According to r2SCAN, a neutral C vacancy (site 2 of 2) in ZrTa2C3 in Immm (30-atom cell) has a N(E) within ~0.4 eV of EF of 0.281 states/eV per atom. According to PBE, Cu-site Pd (PdCu) (5-fold site) in Cu2Sb2Sr in Cmme (1 of 12 replaced) has a N(E) within ~0.4 eV of EF of 0.313 states/eV per atom. According to r2SCAN, CSi7 in P-1 has a N(E) within ~0.4 eV of EF of 0.062 states/eV per atom. At the revPBE level, Si-site Al (AlSi) in α-SiZr (doped with 12.5% aluminum and biaxially strained by -1.6% in the (001) plane) shows a N(E) within ~0.4 eV of EF of 0.325 states/eV per atom. At the PBE level, Co substituting for Mn (8-fold site) in hexagonal Mn5Si3 in P63/mcm (10% Co) shows a N(E) within ~0.4 eV of EF of 0.948 states/eV per atom, a spin polarization P close to the Fermi level of -20.79 %, a net spin magnetization integrated over the cell of 19.26 Bohr magnetons and a highest spin magnetic moment among all atomic sites of 2.689 Bohr magnetons. According to r2SCAN, C-site P (PC) in CTi2Zr in P63/mmc (doped with 25% phosphorus) has a N(E) within ~0.4 eV of EF of 0.797 states/eV per atom. According to PBEsol, a neutral Fe vacancy in L12 Pd3Fe in Pm-3m (32-atom cell) has a N(E) within ~0.4 eV of EF of 0.940 states/eV per atom, a spin polarization P close to the Fermi level of -34.63 %, a net spin magnetization integrated over the cell of 30.14 Bohr magnetons and a highest spin magnetic moment among all atomic sites of 3.309 Bohr magnetons. At the rev-vdW-DF2 level, S-site Br (BrS) in MoSSe3Ta in P3m1 (1 of 4 replaced) shows a N(E) within ~0.4 eV of EF of 0.487 states/eV per atom.